Q: What does LDA give for the (11-20) surface of Hg3Zn2Se2Te3 (R3m) (6.7 Å film)?
A: The EA is 4.17 eV.

Q: What does HSE06@PBE give for a sheet of SnGeS2Se2 (Pm) (1 layer) (remark: doubtful)?
A: The EA is 5.55 eV.